{"formula": "AlGaP2", "sg": "R3m", "xc": "PBE", "elastic Debye temperature [K]": 472.6}
{"formula": "TaHfC2", "sg": "P4/mmm", "xc": "PBE", "elastic Debye temperature [K]": 564.9}
{"formula": "Li2TaNbO6", "sg": "P4/m", "xc": "PBEsol", "elastic Debye temperature [K]": 627.6}
{"formula": "Al5InP3As3", "sg": "Cm", "xc": "PET-MAD-S 1.6 (machine-learned potential)", "elastic Debye temperature [K]": 396.7}